Simulation summary

* orthorhombic SrNb8O14 [#55]: r2SCAN meta-GGA effective mass of electrons 1.60 m0
* hexagonal Ag5Al [#189]: r2SCAN meta-GGA volume per atom 16.8 Å^3/atom
* rhombohedral GdScO3 [#148]: r2SCAN meta-GGA site-averaged Gd spin moment (incl. induced contributions) 7 μB
* Zr2AsSe2 [R-3m]: r²SCAN+rVV10 minimum zirconium–selenium bond distance d_min 2.69 Å, minimum zirconium–arsenic bond distance d_min 2.72 Å
* tetragonal Zr12AuAl3 [#123]: r2SCAN meta-GGA hyperbolic spectral bandwidth Δ(ħω) 0.00 eV, ⟨ε2^inter⟩ (800–2500 nm) 53
* tetragonal MgRuSbO6 [#102]: r²SCAN shifted to the HSE06 gap real part of the refractive index at 589 nm with the electric field perpendicular to c 2.60, nc(589 nm) 2.67
* orthorhombic Ba2Pd2Au [#71]: r2SCAN meta-GGA minimum palladium–gold bond distance d_min 2.85 Å, nearest-neighbour Pd–Pd distance 2.85 Å, minimum barium–palladium bond distance d_min 3.20 Å
* ZrCuSi2 [I4/mmm]: r2SCAN meta-GGA absorption cross section per unit volume of a small sphere in water from 400 to 700 nm 12 μm²/μm³, absorption cross section per unit volume of a small sphere in water from 700 to 1350 nm 4.6 μm²/μm³
* tetragonal RbKNa2Li12Si4O16 [#87]: r2SCAN meta-GGA electric field gradient Vzz at Si 1.07 ×10²¹ V/m², silicon electric field gradient (EFG) asymmetry parameter 0.10
* Sc2CrHfS6 [R3]: r2SCAN meta-GGA E above hull 59 meV atom⁻¹, E_coh per atom 5.32 eV per atom, ρ_calc 4.14 g/cm^3, spin-orbit-corrected formation energy per atom -1.759 eV per atom
* orthorhombic Ca3Zr2O7 [#63]: r2SCAN meta-GGA n(Zr 4d) per atom summed over filled states 1.8, centre of gravity of the occupied Zr 4d states with respect to the top of the valence band -2.79 eV, n(O 2p) per atom summed over filled states 5.1, centre of gravity of the occupied O 2p states with respect to the top of the valence band -1.59 eV
* monoclinic Ba12Pt5As [#12]: r²SCAN+rVV10 ωp 1.50 eV, √⟨v_F²⟩ 2.42 ×10⁵ m/s, resistivity–mean free path product (ρλ) 59.0 ×10⁻¹⁶ Ω m², minimum plasma frequency 1.28 eV, maximum plasma frequency 1.60 eV, ρλ product along the best axis 54.6 ×10⁻¹⁶ Ω m²